DFT results

Formula	Symmetry	Case	Theory	Remark	Result
SI2O6	C2/c	interstitial Li, in equilibrium with the phases into which the crystal would decompose	r2SCAN+rVV10 with HSE06 band edges	further charges may be stable	ΔH_f (E_F = E_VBM + E_g/2) 1.40 eV
(-112) SrRh2(P2O7)2 surface	P-1, no. 2	O-terminated, with half a plane of O and O beneath	DFT (r2SCAN)	-	E_CBM − E_SS (lowest unoccupied surface state) 1.29 eV; azimuthally averaged tensile surface stress 2.3 N/m